Computed values

Al3PdZr3Ge2 [P-62m] by AM05 -> volume 17.1 Å³/atom
ZnMgO2 [P4/mmm] by PBEsol on HSE06 bands + SOC (remark: doubtful) -> electron mobility at 300 K (mean over directions) 320.1 cm²/(V s), electron mobility at 300 K (in the basal plane) 321.0 cm²/(V s), electron mobility at 300 K (along c) 318.4 cm²/(V s), electron mobility at 300 K (along the stress) 321.0 cm²/(V s), electron mobility at 300 K (across the stress, on average) 319.7 cm²/(V s)
Cu2CdSnS2Te2 [Fmm2], at 2 GPa by DFT-r2SCAN -> volume 24.7 Å³/atom
AlIn6N7 [R3m] by DFT-HSE06 -> theoretical smallest direct gap 0.801 eV
Ag4MgCa [F-43m] by DFT-PBEsol -> Drude plasma energy (mean over directions) 5.871 eV, resistivity times mean free path, ρλ (mean over directions) 11.22 10⁻¹⁶ Ω m², Poisson's ratio (Hill average) 0.341, longitudinal speed of sound in a polycrystal 4.020 km/s, transverse speed of sound in a polycrystal 1.973 km/s, elastic Debye temperature 243.4 K
Sn2CGe [Fmm2] by SevenNet-0 (machine-learned potential) (remark: without LO-TO splitting) -> highest zone-center phonon 571 cm-1
FrKF2 [R-3m], -1.2% biaxial strain in the (0001) plane by DFT-PBEsol -> lowest optical phonon at the zone centre (negative if imaginary) 63.83 cm⁻¹, mean electronic relative permittivity 2.428, long-wavelength refractive index (mean over directions) 1.558, birefringence (extraordinary less ordinary index) -0.039
layered hexagonal MoMgN2, +1% uniaxial strain along [0001] by DFT-HSE06 -> theoretical band gap 1.32 eV
Cu3NbTi4 [P4/mmm] by DFT-r2SCAN (remark: doubtful; without LO-TO splitting) -> highest zone-center phonon 280 cm-1
MgPtPd2 [P4/mmm] by DFT-HSE06 -> bulk modulus 155 GPa
MgMnSr2O2Se2 [Cm] by DFT-PBEsol (remark: doubtful) -> hole mass (harmonic mean over directions) 3.894 m_e
LaLuO3 (lanthanum lutetium oxide) [P-6m2] by DFT-PBEsol -> static dielectric constant 14.2 [lab value: LaLuO3 (perovskite, Pnma): static permittivity 22 (single crystal)]
InPtPdTi [F-43m] by DFT-HSE06 (remark: without LO-TO splitting) -> highest zone-center phonon 191 cm-1
BiSAt [P21/m], +1.5% uniaxial strain along [100] by PET-MAD-S 1.6+D3(BJ) (machine-learned potential) -> lowest optical phonon at the zone centre (negative if imaginary) 37.05 cm⁻¹
TlPbCsCl6 [P312] by mBEEF -> formation energy -1.34 eV/atom
In2Sc3YN6 [P3m1], +4.5% biaxial strain in the (10-10) plane by DFT-HSE06 -> theoretical smallest direct gap 1.898 eV, energy relative to the unstrained cell 58.55 meV/atom, mean in-plane stress, positive in tension 15.55 GPa